First-principles data

Calculations on N on Ge's site in GeSi3 (space group P-4m2) (an ordered alloy) with DD-RSH-CAM (remark: this method missed its lab check) yield a transition level below conduction band (0/-1) of 0.18 eV.

With DD-PBE0, we obtain for a-InGaZnO (In:Ga:Zn = 4:2:3) with one O atom replaced by Cl (O site, originally CN = 3 with r(O–In) = 2.05, 2.10, 2.11 Å) (remark: a learned potential made the glass; not checked against measurements; one site in one model; one of its charges may have a lower form; includes a lasting rearrangement of the glass) a transition level below conduction band (+1/-1) of -0.62 eV.

With HISS, we obtain for interstitial O in amorphous In-Ga-Zn oxide (In:Ga:Zn = 2:1:3) (at a site where it rests at charge 0 as a peroxide ion, with O bonded to Zn at 1.95 Å, Zn at 2.13 Å, In at 2.24 Å, and O bonded to Zn at 2.02 Å, Ga at 2.16 Å, Zn at 2.47 Å) (remark: a learned potential made the glass; not checked against measurements, and a related check on crystals missed; a single hole may be bound too weakly; one site in one model; a lower form of another sort isn't counted) a transition level below conduction band (0/-1) of 0.42 eV, a transition level below conduction band (-1/-2) of 2.04 eV and a transition level above valence band (-1/-2) of 1.08 eV.

With DD-RSH-CAM, we obtain for interstitial Ni in α-As2Te3 (space group C2/m) (remark: a lower state may be missing; spin-orbit coupling matters here, and is left out; a less sure level; less sure for a partly filled d or f shell; a charge may not be stable; this method missed its lab check) a transition level below conduction band (+2/+1) of 0.47 eV.

Calculations on interstitial hydrogen in amorphous indium tin oxide (In:Sn = 5:1) (mean value over the sites) with DD-PBE0 (remark: a learned potential made the glass; not checked against measurements) yield a transition level below conduction band (+1/-1, counting only the hydride at -1) of -1.23 eV.

With HSE06 (relaxed in HSE06), we obtain for interstitial hydrogen in amorphous indium titanium oxide (In:Ti = 5:1) (number of atoms: 155, sample index: 4) (remark: a learned potential made the glass; not checked against measurements; the RPA puts such levels lower in energy) a transition level below conduction band (+1/-1, between each charge's most stable site, counting only the hydride at -1) of -0.62 eV and a transition level below conduction band (+1/-1, between each charge's most stable site) of -0.46 eV.

With HISS, we obtain for an H at an O vacancy site in amorphous In La oxide with In and La in the atomic ratio 5:1 (mean value over the sites) (remark: a learned potential made the glass; not checked against measurements; some of its traps are shallow in r2SCAN, and may ionise in a larger cell) a transition level below conduction band (+1/-1) of -0.57 eV and a transition level below conduction band (+1/-1, after any downhill hop at each charge) of -0.68 eV.

Calculations on a Re substitutional on Si in alpha-Si3N4 (Wyckoff position 6c, coordinated by 4 N at an average distance of 1.74 Å) with DD-RSH-CAM (remark: spin-orbit coupling matters here, and is left out; less sure for a partly filled d or f shell; an unsure finite-size correction; the carriers may be the host's own; a charge may not be stable) yield a transition level below conduction band (-4/-5) of 0.56 eV.